| compound | system | method | remark | Rice-Wang embrittlement energy per solute atom, signed negative for embrittlers and positive for cohesion enhancers, solute ending up on the Ru fracture surface [eV] | change in the Griffith work of interfacial separation due to the solute (solute on the Ru fracture surface) [J/m^2] |
|---|---|---|---|---|---|
| Ru(0001)/Ti(0001) coincidence interface with a solute S atom | 1.01 nm² of interface per solute atom, supercell with 16:13 surface cells, rotation angle 13.9°, in-plane strains in Ti of 2.2% and 2.2% | r2SCAN | this method missed its lab check; an idealized interface, with no sites tried inside the Ti; the conductor would break within itself first | -1.94 | -0.31 |